| compound | system | functional | remark | result |
|---|---|---|---|---|
| amorphous SrTiO3 | reaction Ti-O + H2O → Ti-OH + H-O of one molecule with one Ti-O bond, at one 1.83 Å bond picked as typical, with the attacked Ti bonded to 5 O, and the leaving O to 2 Ti and 2 Sr at angles of 90°, 94° and 129° to the bond, with the molecule beside it, before it reacts | r²SCAN+rVV10 | a learned potential made the glass; other bonds change too | QTAIM charge of the attacked Ti center 2.21 e; Bader charge on the leaving O atom -1.30 e; Bader charge of the molecule-derived O -1.39 e; net atomic charge of the transferred H from Bader analysis 0.65 e |
| glassy TiO$_2$ | reaction Ti-O + HF → Ti-F + H-O of one molecule with one Ti-O bond, product structure, from one representative bond of length 1.95 Å between the attacked Ti (bound to 6 O) and the departing O (bound to 3 Ti, at 107° and 135° to the bond) | r²SCAN+rVV10 | a learned potential made the glass; other bonds change too; the molecule splits at another bond first; the attacked bond doesn't fully break | QTAIM charge of the attacked Ti center 2.33 e; Bader charge on the leaving O atom -1.28 e; Bader charge of the molecule-derived F -0.74 e; net atomic charge of the transferred H from Bader analysis 0.66 e |